{"compound": "clean InAs(110)", "system": "reaction Sn (adatom) + In (top layer) → Sn (top layer) + In (adatom) (incorporation of an adatom), 1.57 nm² cell", "method": "r²SCAN+rVV10", "remark": "not checked against measurements", "incorporation energy (negative if favourable) [eV]": -0.43}